Lu3Sb5O12 (space group I-43m) by HSE06 -> computed band gap 4.21 eV
CuAl2AsSe2 (space group I-4m2) by r2SCAN -> formation energy from the elements -0.70 eV per atom
Zn2SiS4 (space group I-42m) by r2SCAN -> κ_L along the highest-κ direction at room temperature (r2SCAN, BTE) 16.41 W/m-K
ZrGeSb (space group P4/nmm) by the Boltzmann equation for a metal (r2SCAN, scaled by Ziman's formula, with PBEsol's spin-orbit correction) -> phonon-limited resistivity at 77 K from the Ziman formula (r2SCAN, including any spin-orbit correction) 3.68 μΩ cm